DFT results

Task: estimate the HSE06 result for a lithium interstitial in alpha-quartz silica (charge 0, spin 1/2, about C1 symmetry, nucleus: O with 2 Si at 1.60 to 1.61 Å, 3.46 Å from the atom with the most spin) (remark: this charge is never the stable one; its structure isn't quite that of the measured centre).
Answer: oxygen-17 hyperfine interaction tensor eigenvalue closest to zero -17.5 MHz, ¹⁷O A-tensor eigenvalue of intermediate magnitude -17.6 MHz, oxygen-17 hyperfine interaction tensor eigenvalue farthest from zero -21.7 MHz and core-polarisation term of the isotropic ¹⁷O HFCC 0.59 MHz

Q: What does HSE06 give for a titanium interstitial in monoclinic hafnium oxide (charge -1, spin 1/2, about C1 symmetry, nucleus: O with 4 Hf at 2.12 to 2.24 Å, 4.53 Å from the atom with the most spin)?
A: The oxygen-17 hyperfine interaction tensor eigenvalue closest to zero is -3.25 MHz, the ¹⁷O A-tensor eigenvalue of intermediate magnitude is -3.80 MHz, the oxygen-17 hyperfine interaction tensor eigenvalue farthest from zero is -8.21 MHz and the core-polarisation term of the isotropic ¹⁷O HFCC is 0.72 MHz.